DFT results

## amorphous Al2O3 surface with OH at an areal density of 7.2 nm⁻², N atom (bonded to 2 C, and to Al of the surface) of intact adsorbed imidazole, coverage 0.90 per nm²
r2SCAN ΔSCF on r2SCAN+rVV10 geometries results
remark: one small patch, and a learned potential made the glass; the surface is metastable, as it has a lower form
nitrogen 1s ionisation energy referred to the adsorbate-free surface's vacuum level after calibration against a single measured line: 405.48 eV

## gaseous 1-dimethylamino-2-methyl-2-propanol (Hdmamp), N atom (bonded to 3 C), isolated molecule
HSE06 ΔSCF on r2SCAN+rVV10 geometries results
E_B(N 1s) (E_vac = 0, calibrated to one experimental line): 404.84 eV
N 1s binding energy shift relative to N bonded to 3 H in gas-phase NH3: -0.68 eV

## amorphous SiO2 with 4.1 F per nm², N atom (bonded to 2 C, and to Si of the surface) of intact adsorbed imidazole, coverage 0.69 per nm²
HSE06 ΔSCF on r2SCAN+rVV10 geometries results
remark: its lab check passed, but had no case like this; one small patch, and a learned potential made the glass; the surface is metastable, as it has a lower form
nitrogen 1s ionisation energy referred to the adsorbate-free surface's vacuum level after calibration against a single measured line: 406.78 eV

## β-Si3N4(0001) with 6.0 NH2 and 6.0 NH per nm², surface N atom (bonded to H and Si, and to Hf of the adsorbate; accepting an H bond from N; 0.1 Å above the adsorbate-free surface's top heavy atom) beside the adsorbed product of the step N-Hf(NEtMe)3* + NH3 → N-Hf(NH2)(NEtMe)2* + HNEtMe (earlier: Hf(NEtMe)4 binds at N-H and loses NEtMe as HNEtMe), coverage 0.67 per nm²
HSE06 ΔSCF on r2SCAN+rVV10 geometries results
remark: its lab check passed, but had no case like this; the product may have lower forms
nitrogen 1s ionisation energy referred to the adsorbate-free surface's vacuum level after calibration against a single measured line: 400.31 eV
N 1s binding energy shift relative to the substrate peak: -0.13 eV

## hydroxylated monoclinic HfO2(-111), with 2.3 terminal OH and 2.3 bridging OH per nm², N atom (bonded to 2 H and C, and to Hf of the surface) of intact adsorbed (3-aminopropyl)triethoxysilane, coverage 0.76 per nm²
HSE06 ΔSCF on r2SCAN+rVV10 geometries results
remark: its lab check passed, but had no case like this; partly dissociated, with a bond stretched by over 18%; a bond of the surface opens
nitrogen 1s ionisation energy referred to the adsorbate-free surface's vacuum level after calibration against a single measured line: 405.03 eV

## clean CoSi2(111) with the surface stacking sequence Si/Co/Si, N atom (bonded to 2 Si and 2 Co of the surface) of reacted NF3 (split into N (on Co and Si) and 3 × F (on Si)), coverage 0.91 per nm²
PBEsol ΔSCF on r2SCAN+rVV10 geometries results
remark: its lab check passed, but had no case like this; other products may be lower
BE(N 1s) relative to the Fermi edge with single-line experimental calibration: 397.07 eV

## Si(100)-p(2×2) (clean, buckled dimers), N atom (in C6H16NSi; bonded to 2 C and Si, and to Si of the surface) of reacted SiH3(NiPr2) (split into C6H16NSi (on Si) and H (on Si)), coverage 0.85 per nm²
PBEsol ΔSCF on r2SCAN+rVV10 geometries results
remark: its lab check passed, but had no case like this; other products may be lower
nitrogen 1s ionisation energy referred to the adsorbate-free surface's vacuum level after calibration against a single measured line: 405.03 eV

## bare Ru(0001) surface, N atom (in C4H10NSi; bonded to 2 C and Si, and to Ru of the surface) of reacted SiH3(NEt2) (split into C4H10NSi (on Ru) and 3 × H (on Ru)), coverage 0.99 per nm²
PBEsol ΔSCF on r2SCAN+rVV10 geometries results
remark: its lab check passed, but had no case like this; other products may be lower
BE(N 1s) relative to the Fermi edge with single-line experimental calibration: 398.70 eV

## bare Mo(110), N atom (bonded to H and 2 C, and to Mo of the surface) of intact adsorbed HNMe2, coverage 0.89 per nm²
PBEsol ΔSCF on r2SCAN+rVV10 geometries results
remark: its lab check passed, but had no case like this
BE(N 1s) relative to the Fermi edge with single-line experimental calibration: 400.10 eV

## bare C54-TiSi2(001), N atom (bonded to 2 C and Hf, and to Ti of the surface; one of 2 alike) of intact adsorbed Hf(NMe2)4, coverage 0.64 per nm²
r2SCAN ΔSCF on r2SCAN+rVV10 geometries results
remark: its lab check passed, but had no case like this; the thin slab distorts; the surface is metastable, as it has a lower form
BE(N 1s) relative to the Fermi edge with single-line experimental calibration: 398.34 eV

## clean TiN(100), surface N atom (bonded to 5 Ti, and to Al of the adsorbate; 0.1 Å above the adsorbate-free surface's top heavy atom) beside intact adsorbed AlMe2(OiPr), coverage 0.86 per nm²
PBEsol ΔSCF on r2SCAN+rVV10 geometries results
remark: its lab check passed, but had no case like this
BE(N 1s) relative to the Fermi edge with single-line experimental calibration: 397.33 eV
N 1s binding energy shift relative to the substrate peak: -0.10 eV

## bare RuAl(110), N atom (bonded to O, and to Ru of the surface) of intact adsorbed NO, coverage 1.00 per nm²
r2SCAN ΔSCF on r2SCAN+rVV10 geometries results
remark: its lab check passed, but had no case like this; at best metastable, as a reacted form is lower
BE(N 1s) relative to the Fermi edge with single-line experimental calibration: 400.37 eV